Within rev-vdW-DF2, CH4(ads) → CH3(ads) + H(ads) on the Mo(321) surface (remark: not checked against measurements) is found to have a reaction energy (each species adsorbed separately) of -0.89 eV.

The reaction [C5H7O2]* + Ru(cymene)(chd) → [C5H7O2]Ru(cymene)* + chd (Ru(cymene)(chd) = (1,3-cyclohexadiene)(p-cymene)ruthenium) at a full inhibitor layer of acetylacetone (enol) (bound by Hacac → C5H7O2* + ½ H2; 2.5 per nm²), less one molecule per cell, on clean Ru(0001) (supercell area of 1.57 nm²) was studied in optB88-vdW//r2SCAN+rVV10 (remark: not checked against measurements; a spectator ligand has slipped on or left its metal; other bonds change too), where its reaction energy (from the separated reactants to the separated products) equals -0.06 eV.

The reaction Hthd → thd* + H* (by O-H scission, opening one of the surface's Si-O bonds; Hthd = 2,2,6,6-tetramethyl-3,5-heptanedione (enol)) on a-SiO2 (4.1 OH/nm²) (supercell area of 1.45 nm²) was studied in r2SCAN+rVV10 (remark: not checked against measurements; one patch of a glass that a learned potential made; the slab has a lower form), where its reaction energy (from the separated reactants to the adsorbed products, with the surface annealed) equals -0.61 eV.

Within RPBE//rev-vdW-DF2, the reaction Mo((CH3)3CN)(N(CH3)2)2* → Mo(N(CH3)2)2* + (CH3)3CN* on Si-terminated tetragonal MoSi2(112) (remark: this method puts whole depositions too far uphill) is found to have a reaction energy (each species adsorbed separately) of -0.63 eV.